Computed values

Na2SiH6 in Fm-3m, cubic was studied in r²SCAN, where its Si 3p orbital occupancy per atom equals 2.8, its band center ε_3p − E_VBM of occupied Si states equals -4.57 eV, its H 1s orbital occupancy per atom equals 1.3 and its band center ε_1s − E_VBM of occupied H states equals -3.10 eV.
AuIn2Te in Pmn21 was studied in r2SCAN+rVV10, where its Au 5d orbital occupancy per atom equals 9.6, its band center ε_5d − EF of occupied Au states equals -4.98 eV, its In 5s orbital occupancy per atom equals 1.4, its band center ε_5s − EF of occupied In states equals -5.14 eV, its In 5p orbital occupancy per atom equals 1.7 and its Te 5s orbital occupancy per atom equals 1.7.
BaCu2(PO4)2·H2O in P2_12_12_1, orthorhombic was studied in r2SCAN+U, where its P 3p orbital occupancy per atom equals 1.1, its band center ε_3p − E_VBM of occupied P states equals -5.06 eV, its O 2p orbital occupancy per atom equals 5.1 and its band center ε_2p − E_VBM of occupied O states equals -3.06 eV.
the Sc-Ag-Au-In compound ScAgAuIn in F-43m, cubic was studied in r²SCAN, where its Sc 3d orbital occupancy per atom equals 1.9, its band center ε_3d − EF of occupied Sc states equals -2.20 eV, its Ag 4d orbital occupancy per atom equals 9.8, its band center ε_4d − EF of occupied Ag states equals -5.42 eV, its Au 5d orbital occupancy per atom equals 9.6 and its band center ε_5d − EF of occupied Au states equals -5.11 eV.
Within r²SCAN, the Pd-In compound Pd13In3 in Amm2, orthorhombic is found to have a Pd 4d orbital occupancy per atom of 9.3, a band center ε_4d − EF of occupied Pd states of -2.47 eV, an In 5s orbital occupancy per atom of 1.0, a band center ε_5s − EF of occupied In states of -6.42 eV, an In 5p orbital occupancy per atom of 1.9 and a band center ε_5p − EF of occupied In states of -3.65 eV.
Within r2SCAN+rVV10, strontium indium arsenide (SrInAs) in Pnma, orthorhombic is found to have an In 5s orbital occupancy per atom of 1.1, a band center ε_5s − EF of occupied In states of -6.69 eV, an In 5p orbital occupancy per atom of 2.2, an As 4s orbital occupancy per atom of 1.6, a band center ε_4s − EF of occupied As states of -11.13 eV and an As 4p orbital occupancy per atom of 4.3.
nickel beryllium silicide (Ni4Be3Si) in R-3m, rhombohedral was studied in r²SCAN, where its Ni 3d orbital occupancy per atom equals 8.9, its band center ε_3d − EF of occupied Ni states equals -2.63 eV, its Si 3p orbital occupancy per atom equals 2.9 and its band center ε_3p − EF of occupied Si states equals -5.44 eV.
Within r2SCAN+rVV10, the La-Co-Ni compound La12Co5Ni in C2/m, monoclinic is found to have a La 5d orbital occupancy per atom of 2.2, a band center ε_5d − EF of occupied La states of -1.65 eV, a La 4f orbital occupancy per atom of 0.2, a band center ε_4f − EF of occupied La states of -1.45 eV, a Co 3d orbital occupancy per atom of 8.0 and a band center ε_3d − EF of occupied Co states of -1.68 eV.
Within r²SCAN, rubidium potassium iridium hydride (Rb2KIrH6) in Fm-3m, cubic is found to have a Rb 4p orbital occupancy per atom of 6.0, a band center ε_4p − E_VBM of occupied Rb states of -10.37 eV, a K 3p orbital occupancy per atom of 6.0, a band center ε_3p − E_VBM of occupied K states of -14.06 eV, an Ir 5d orbital occupancy per atom of 8.1 and a band center ε_5d − E_VBM of occupied Ir states of -0.94 eV.
Within r²SCAN, GaSc4GeO in Cmcm, orthorhombic is found to have a Ge 4s orbital occupancy per atom of 1.4, a band center ε_4s − EF of occupied Ge states of -8.79 eV, a Ge 4p orbital occupancy per atom of 3.4, a band center ε_4p − EF of occupied Ge states of -2.50 eV, an O 2p orbital occupancy per atom of 4.9 and a band center ε_2p − EF of occupied O states of -6.94 eV.
cesium scandium zirconium selenide (Cs2Sc2ZrSe6) in C2/m, monoclinic was studied in r2SCAN+rVV10, where its Cs 5p orbital occupancy per atom equals 6.0, its band center ε_5p − E_VBM of occupied Cs states equals -8.67 eV, its Sc 3d orbital occupancy per atom equals 1.6, its Zr 4d orbital occupancy per atom equals 2.6, its Se 4p orbital occupancy per atom equals 4.8 and its band center ε_4p − E_VBM of occupied Se states equals -2.10 eV.
Within r²SCAN, Ba2CaAu4Sn3 in P-4m2 is found to have a Ba 5p orbital occupancy per atom of 6.0, a band center ε_5p − EF of occupied Ba states of -13.88 eV, an Au 5d orbital occupancy per atom of 9.7, a band center ε_5d − EF of occupied Au states of -4.80 eV, a Sn 5s orbital occupancy per atom of 1.7 and a band center ε_5s − EF of occupied Sn states of -7.32 eV.
RaSrGdBiO6 in C2/c was studied in r²SCAN, where its Bi 6p orbital occupancy per atom equals 1.1, its band center ε_6p − E_VBM of occupied Bi states equals -3.60 eV, its O 2p orbital occupancy per atom equals 5.1 and its band center ε_2p − E_VBM of occupied O states equals -1.45 eV.
PbH4Se in Cmcm, orthorhombic was studied in r2SCAN+rVV10, where its Pb 6s orbital occupancy per atom equals 1.9, its band center ε_6s − E_VBM of occupied Pb states equals -6.94 eV, its Pb 6p orbital occupancy per atom equals 1.7, its H 1s orbital occupancy per atom equals 1.0, its band center ε_1s − E_VBM of occupied H states equals -5.99 eV and its Se 4p orbital occupancy per atom equals 4.6.
Within r²SCAN, the Ir-Au-Zn compound Ir3AuZn4 in I4/mmm, tetragonal is found to have an Ir 5d orbital occupancy per atom of 8.5, a band center ε_5d − EF of occupied Ir states of -2.33 eV, an Au 5d orbital occupancy per atom of 9.7, a band center ε_5d − EF of occupied Au states of -5.25 eV, a Zn 3d orbital occupancy per atom of 10 and a band center ε_3d − EF of occupied Zn states of -7.11 eV.
the Nb-Fe-Al compound Nb3Fe8Al in P3m1, trigonal was studied in r²SCAN, where its Nb 4d orbital occupancy per atom equals 4.4, its band center ε_4d − EF of occupied Nb states equals -2.50 eV, its Fe 3d orbital occupancy per atom equals 6.7, its band center ε_3d − EF of occupied Fe states equals -2.59 eV, its Al 3p orbital occupancy per atom equals 2.6 and its band center ε_3p − EF of occupied Al states equals -3.52 eV.